According to HSE06, Ga<sub>2</sub>MgSiN<sub>4</sub> [#31] has a theoretical direct gap E<sub>g</sub>^dir of 4.53 eV and a theoretical electronic band gap E<sub>g</sub> with SOC included of 4.45 eV.